amorphous Si3N4, surface groups: 4.3 NH2/nm² + 4.3 NH/nm², trihydrido(trimethylamine)aluminium adsorbed, supercell area of 1.16 nm² by optB88-vdW//r2SCAN+rVV10 (remark: not checked against measurements; one patch of a glass that a learned potential made; the slab has a lower form) -> molecular adsorption energy (negative if bound) -1.15 eV
cyclo[CH2CH2CH2CH2CH] adsorbed on MoSi2(112), tetragonal polymorph, Si-terminated by rev-vdW-DF2 -> shortest bond from adsorbate C to surface Si 1.91 Å, longest C-C bond length within the adsorbate 1.56 Å
amorphous HfO2 with 6.7 OH/nm², 1,3-dimethylimidazol-2-ylidene adsorbed, supercell area of 1.19 nm² by ωB97M-V//r2SCAN+rVV10 (remark: not checked against measurements; one patch of a glass that a learned potential made) -> molecular adsorption energy (negative if bound) -1.78 eV
HF(ads) on I-precovered Ru(0001) with an I areal density of 5.9 × 10^14 cm⁻², A = 1.02 nm² by RPBE//rev-vdW-DF2 (remark: the same calculation in rev-vdW-DF2 missed its lab check on clean surfaces) -> adsorption energy (negative if bound) 0.04 eV, change in adsorption energy from the clean surface (positive if weaker) -0.01 eV